First-principles data

Pb3Ge5 (Pmm2, #25), keeping the Sn3Ge5 lattice
functional: SCAN
density of states N(E) averaged over approximately E_F ± 0.2 eV: 0.135 states/eV per atom

CaGa4 (I4/mmm, #139)
functional: DFT-HSE06
density of states N(E) averaged over approximately E_F ± 0.2 eV: 0.180 states/eV per atom

TiAg (Pmma, #51)
functional: LAK
density of states N(E) averaged over approximately E_F ± 0.2 eV: 0.705 states/eV per atom
average Fermi velocity: 3.920 10⁵ m/s
degree of spin polarisation around E_F: -2.97 %
maximum local spin moment: 1.078 Bohr magnetons

MgZrGa6 (P4/mmm)
functional: AM05
density of states N(E) averaged over approximately E_F ± 0.2 eV: 0.358 states/eV per atom

Au2InSn (I-4m2, #119), keeping the Au2PdSn lattice
functional: DFT (LDA)
density of states N(E) averaged over approximately E_F ± 0.2 eV: 0.336 states/eV per atom
average Fermi velocity: 10.67 10⁵ m/s

Zr2AgZn (P4/mmm, #123)
functional: AM05
density of states N(E) averaged over approximately E_F ± 0.2 eV: 0.950 states/eV per atom
average Fermi velocity: 3.536 10⁵ m/s

NbMoNiAl (F-43m, #216)
functional: DFT-HSE06
density of states N(E) averaged over approximately E_F ± 0.2 eV: 0.102 states/eV per atom
G_H: 86.13 GPa
aggregate Young's modulus Y (VRH): 224.9 GPa
C11: 313.8 GPa
C12: 132.4 GPa
C44: 83.23 GPa

Ti3S2Te4 (P3m1, #156), 4 GPa
functional: DFT-r2SCAN
remark: doubtful: the average over energy may be far from the value at the Fermi level itself, and can even change the other way
density of states N(E) averaged over approximately E_F ± 0.2 eV: 0.389 states/eV per atom

Ti2ZrS4Se2 (P3m1, #156)
functional: rVV10
density of states N(E) averaged over approximately E_F ± 0.2 eV: 0.216 states/eV per atom
G_H: 24.14 GPa
aggregate Young's modulus Y (VRH): 60.04 GPa
C11: 119.3 GPa
C12: 27.23 GPa
C13: 13.61 GPa

Ag4Pt2GaGe (P-6m2)
functional: r2SCAN+SOC
density of states N(E) averaged over approximately E_F ± 0.2 eV: 0.419 states/eV per atom

Co4GeSi (P4/mmm, #123)
functional: DFT-HSE06
density of states N(E) averaged over approximately E_F ± 0.2 eV: 0.521 states/eV per atom
degree of spin polarisation around E_F: -26.44 %
maximum local spin moment: 1.536 Bohr magnetons

Sc2Te (I4/mmm)
functional: DFT (LDA)
density of states N(E) averaged over approximately E_F ± 0.2 eV: 0.896 states/eV per atom